Calculated properties

Task: estimate the BEEF-vdW result for Au2CdSiSeTe3 in Cm.
Answer: formation energy from the elements -0.12 eV atom⁻¹

Task: estimate the HSE06+D3 result for Sc2S2Se in R-3m.
Answer: calculated E_g 2.75 eV

Q: What does BEEF-vdW give for HfTiPtS6 in P3m1?
A: The formation energy from the elements is -1.11 eV atom⁻¹.

Q: What does DFT (r2SCAN) give for zinc-blende CdS (+2% strain along [110], no Poisson relaxation)?
A: The strain energy is 2.372 meV/atom and the σ (uniaxial, tension positive) is 1.761 GPa.